Computed values

compound, symmetry, theory, absorption of a small sphere in water (400 to 700 nm) [μm²/μm³], absorption of a small sphere in water (700 to 1350 nm) [μm²/μm³]
tetragonal intermetallic NbNiZn2, "P4/mmm, #123", r²SCAN, 14, 7.1